r²SCAN gives orthorhombic NbMoB (space group Cmcm, #63) a mean Bader basin volume V$_{Bader}$ of Nb of 12.6 Å³, a mean Bader basin volume V$_{Bader}$ of Mo of 16.5 Å³ and a mean Bader basin volume V$_{Bader}$ of B of 9.5 Å³.
r²SCAN gives monoclinic K$_{2}$Na$_{2}$NpO$_{4}$ (space group C2/m, #12) an electron DOS mass m$_{de}$ of 0.81 m0, a N$_{c}$ at room temperature of 1.8e+19 cm⁻³, an energy difference from the first conduction band to the next with the same spin of 1.15 eV, a m$_{h}$* (DOS) of 24 m0, an effective density of states in the valence band at room temperature of 3e+21 cm⁻³ and a VB1–VB2 splitting in the spin channel of the VBM of 0.07 eV.
r²SCAN gives tetragonal Mg$_{4}$AgAu$_{5}$ (space group P4/mmm, #123) a ρλ figure of merit along the worst transport axis of 11.6 ×10⁻¹⁶ Ω m².
r²SCAN gives tetragonal LaMgIn$_{5}$ (space group P4/mmm, #123) an interband imaginary permittivity ε″ at 3 eV of 9.5 and an interband imaginary permittivity ε″ at 5 eV of 4.7.